## aqueous reaction CH3C(O)OOH + H15FSi10 (SMILES F[SiH]1[SiH]2[SiH2][SiH]3[SiH2][SiH]([SiH2]2)[SiH2][SiH]1[SiH2]3) → CH3COOH + H15FOSi10 (SMILES F[SiH]1O[SiH]2[SiH2][SiH]3[SiH2][SiH]([SiH2]2)[SiH2][SiH]1[SiH2]3), in pure water, 1 M undissociated molecules, continuum solvation only
ωB97M-V/SMD//B3LYP-D4 results
remark: checked against only a few measurements
ΔG of reaction (25 °C): -503.6 kJ/mol
electronic energy change of the reaction: -509.7 kJ/mol

## a-Ga2O3, O atom (bonded to 3 Ga; 3.72 Å from the defect) at an O vacancy (charge 0; the missing O was bonded to 3 Ga; nearest metals Ga at 1.2 Å, Ga at 1.9 Å, Ga at 2.5 Å, Ga at 3.3 Å and Ga at 3.4 Å)
HSE06 on r²SCAN geometries results
remark: such values missed their lab check; a learned potential made the glass; includes a lasting rearrangement of the glass
oxygen-17 quadrupolar coupling C_Q: 3.40 MHz

## reaction Rh(C2H4)2(Cp)* → Rh(C2H4)(Cp)* + C2H4* on Rh(111)
harmonic transition-state theory on rev-vdW-DF2 results
remark: this method missed its lab check on barriers; a lower path, on which other bonds change too, may exist
base-10 logarithm of the forward reaction rate constant in s⁻¹ at 200 °C: -2.8
base-10 logarithm of the forward reaction rate constant in s⁻¹ at 300 °C: 0.0
base-10 logarithm of the forward reaction rate constant in s⁻¹ at 400 °C: 2.0
log10 of the backward rate constant in site⁻¹ s⁻¹ at 300 °C and unit coverages: -14.6
base-10 logarithm of the reactive sticking coefficient at 300 °C: -5.2

## gas-phase reaction AlCl2(NiPr2) → AlHCl2 + iPrN=CMe2
PBE0-D3(BJ) results
remark: not checked against measurements
298 K reaction enthalpy: 159.8 kJ/mol
ΔS_rxn at 298 K and 1 bar: 194 J/(mol K)

## Al0.83Sc0.17N (wurtzite), O content 12.5% of anion sites, compensating cation vacancies 4.17% of cation sites, fully relaxed, single Al38Sc8N42O6 SQS
DFT-LDA results
remark: not checked against measurements
lattice parameter a: 3.170 Å
c lattice parameter: 4.917 Å

## sublimation Ga2(mmp)2(Me)4(s) → Ga2(mmp)2(Me)4(g), P21/c molecular solid, 2 f.u. in each primitive cell, hypothetical packing borrowed from the analogous indium compound
r²SCAN+rVV10//rev-vdW-DF2 results
remark: the same calculation in rev-vdW-DF2 missed its lab check on differences between like compounds
energy of sublimation in the static-lattice approximation: 124.7 kJ/mol
ΔH_sub(298 K): 119.8 kJ/mol

## amorphous InGaZnO4 of low density (5.53 g/cm³), O atom (bonded to 2 In and 1 Ga; to 2 In, 1 Ga and 1 Zn without the defect; 2.91 Å from the defect) at an O vacancy holding one H (charge -1; as H on metal; the missing O was bonded to 1 Ga and 2 Zn; nearest metals Ga at 1.8 Å, Zn at 2.1 Å, Zn at 2.6 Å, In at 2.9 Å and Ga at 3.1 Å)
r²SCAN results
remark: such values missed their lab check; a learned potential made the glass; the structure isn't a minimum in HSE06; it may ionize in a larger cell; metals trap two of the electrons, and in HSE06 such forms are almost never as stable as charge +1; includes a lasting rearrangement of the glass
oxygen-17 quadrupolar coupling C_Q: 5.22 MHz
EFG tensor asymmetry: 0.65

## the aqueous equilibrium [In(NH3)3(H2O)3]³⁺ + NH3 ⇌ [In(NH3)4(H2O)2]³⁺ + H2O
LC-ωPBE-D3(BJ)/SMD//B3LYP-D4 with no outer waters results
remark: the same calculation in ωB97M-V/SMD missed its lab check; the method's mean absolute error on like measurements is 8.8 log units
log K for binding at 25 °C: 7.1